DFT results

CsAcS₂ (P6₃/mmc, No. 194) / SCAN+rVV10 (remark: doubtful) / hole conductivity effective mass (directional harmonic mean) 1.397 m0
C₁₀H₁₀F₆BrN₂P (C2/m, No. 12) / HSE06+D3 (remark: doubtful) / hole conductivity effective mass (directional harmonic mean) 2.913 m0
Cd₃Mg₃S₂Se₄ (P3m1, No. 156), [11-20] axis strained uniaxially by -3% / DFT (r2SCAN) / hole conductivity effective mass (directional harmonic mean) 0.514 m0 / strain energy per atom 3.832 meV atom⁻¹ / uniaxial stress σ (positive in tension) -1.508 GPa
Rb₃NaAu₂Sb₂ (Pm, No. 6), at the lattice parameters of K₃NaAu₂Sb₂ / DFT (PBEsol) (remark: doubtful) / hole conductivity effective mass (directional harmonic mean) 1.308 m0
CaP₄ (P2₁/c, No. 14) / vdW-DF3-opt1 (remark: doubtful: the gap is so narrow that the bands may be inverted) / hole conductivity effective mass (directional harmonic mean) 0.543 m0
Mg₂AuInS₄ (I-42m, No. 121), +2% equibiaxial strain in (001) / DFT (PBEsol) (remark: doubtful) / hole conductivity effective mass (directional harmonic mean) 0.489 m0
SbOBr (P4/nmm, No. 129) / r2SCAN+rVV10 / hole conductivity effective mass (directional harmonic mean) 0.722 m0
C₂Cl₁₆Si₆ (P-1, No. 2) / r2SCAN+D3(BJ)-ATM (remark: doubtful) / hole conductivity effective mass (directional harmonic mean) 5.564 m0
ordered Cd₀.₂Zn₀.₈O (Immm, No. 71) / DFT (PBEsol) (remark: doubtful) / hole conductivity effective mass (directional harmonic mean) 1.022 m0
PbZrO₃ (R-3, No. 148) / DFT (r2SCAN) / hole conductivity effective mass (directional harmonic mean) 0.825 m0
SeO₃ (Cmcm, No. 63), at p = 1 GPa / DFT-LDA (remark: doubtful: it relaxed to a cell whose proportions differ from the given one's by over 8%) / hole conductivity effective mass (directional harmonic mean) 1.833 m0
marcasite FeS2 (Pnnm), +1.2% uniaxial strain along [010] / DFT (PBEsol) (remark: doubtful) / hole conductivity effective mass (directional harmonic mean) 0.839 m0
Ca6W2N6O (R-3) / DFT (r2SCAN) / hole conductivity effective mass (directional harmonic mean) 1.004 m0 / median optical transition energy E_med 5.647 eV
BaMg2Si2O7 (C2/c), +2% uniaxial strain along [100] / DFT (PBEsol) / hole conductivity effective mass (directional harmonic mean) 5.975 m0 / strain energy per atom 1.038 meV atom⁻¹ / uniaxial stress σ (positive in tension) 1.239 GPa
AgAlSiS₄ (C2, No. 5) / rSCAN / hole conductivity effective mass (directional harmonic mean) 1.149 m0
Pb₂CdBeTe₄ (P3m1, No. 156) / WC / hole conductivity effective mass (directional harmonic mean) 0.542 m0
C2I4O2Pt2 (C2/c), -0.8% biaxial strain in the (010) plane / rVV10 (remark: doubtful) / hole conductivity effective mass (directional harmonic mean) 1.952 m0
Al2LiAgO4 (P-6m2) / AK13 (remark: doubtful) / hole conductivity effective mass (directional harmonic mean) 3.564 m0
SrAg₂Te₂ (P-3m1, No. 164) / DFT-LDA / hole conductivity effective mass (directional harmonic mean) 0.170 m0
C₂N₂S₃ (Pnma, No. 62), at p = 2 GPa / rev-vdW-DF2 / hole conductivity effective mass (directional harmonic mean) 2.277 m0
Mg2CdHgTe4 (I-4), +3% biaxial strain in the (001) plane / GLLB-SC / hole conductivity effective mass (directional harmonic mean) 0.353 m0
C₄H₁₂CuN₂O₄ (P2₁/c, No. 14) / mTASK (remark: doubtful: the run may have ended in a false, metastable or unconverged electronic or spin state) / hole conductivity effective mass (directional harmonic mean) 6.037 m0 / maximum local spin moment 0.634 Bohr magnetons
MgZn3Hg2S2Se4 (Cm) / PBEsol+D3(BJ) / hole conductivity effective mass (directional harmonic mean) 0.170 m0
C₂₂H₁₂S₄ (P-1, No. 2), at p = 1 GPa / rVV10 (remark: doubtful: the cell isn't fully relaxed) / hole conductivity effective mass (directional harmonic mean) 3.843 m0
Ga₂TeSe₄ (I4/m, No. 87), [001] axis strained uniaxially by -1% / DFT (PBEsol) / hole conductivity effective mass (directional harmonic mean) 0.858 m0 / strain energy per atom 0.716 meV atom⁻¹ / uniaxial stress σ (positive in tension) -0.805 GPa
CdTe (P4₂/mnm, No. 136), applied [001]–[110] shear of +3.38% / GLLB-SC / hole conductivity effective mass (directional harmonic mean) 0.277 m0 [experimental value: unstrained CdTe (zincblende, F-43m): hole mass 0.63 m_e (300 K)]
Li₆PO₅F (F-43m, No. 216) / hybrid DFT (HSE06) (remark: doubtful) / hole conductivity effective mass (directional harmonic mean) 4.691 m0
CsBaHgBi (F-43m, No. 216), at the lattice parameters of RbBaHgBi / DFT (r2SCAN) / hole conductivity effective mass (directional harmonic mean) 0.269 m0
SrB2PtO6 (R-3), -3.6% biaxial strain in the (0001) plane / mBJ / hole conductivity effective mass (directional harmonic mean) 3.382 m0
La2Zr2O7 (Fd-3m), -2% biaxial strain in the (001) plane / hybrid DFT (HSE06) (remark: doubtful) / hole conductivity effective mass (directional harmonic mean) 0.798 m0
C₂₀Cl₁₄N₄ (P-1, No. 2), at p = 3 GPa / rVV10 / hole conductivity effective mass (directional harmonic mean) 3.431 m0
C5H5NTe3 (P-1) / LAK / hole conductivity effective mass (directional harmonic mean) 1.020 m0